reaction VCl2(g) → VCl(g) + Cl(g) by B2GP-PLYP-D3(BJ)//ωB97X-D3(BJ) (remark: not checked against measurements) => bond dissociation energy at 0 K 4.79 eV
reaction SbFCl2(g) → SbFCl(g) + Cl(g) by PBE0-D3(BJ)//ωB97X-D3(BJ) (remark: not checked against measurements) => bond dissociation energy at 0 K 3.48 eV
reaction ZnH(SiH3)(g) → Zn(SiH3)(g) + H(g) by CCSD(T)//ωB97X-D3(BJ) (remark: not checked against measurements) => bond dissociation energy at 0 K 3.26 eV
the gas-phase dissociation C2H5Br → CH2Br + CH3, parent molecule: bromoethane by B2GP-PLYP-D3(BJ)//ωB97X-D3(BJ) (remark: not checked against measurements) => bond dissociation energy at 0 K 3.74 eV
reaction SiCl2I2(g) → SiClI2(g) + Cl(g) by PBE0-D3(BJ)//ωB97X-D3(BJ) (remark: not checked against measurements) => bond dissociation energy at 0 K 4.30 eV
the gas-phase dissociation BMe(NH2) → B(NH2) + CH3 by CCSD(T)//ωB97X-D3(BJ) (remark: not checked against measurements) => bond dissociation energy at 0 K 2.82 eV
reaction ZrCl3(OAc)(g) → ZrCl2(OAc)(g) + Cl(g) by B2GP-PLYP-D3(BJ)//ωB97X-D3(BJ) (remark: not checked against measurements) => bond dissociation energy at 0 K 4.78 eV
gas-phase dissociation SbMe3 → SbMe2 + CH3 by r2SCAN-D4//ωB97X-D3(BJ) (remark: not checked against measurements) => bond dissociation energy at 0 K 2.29 eV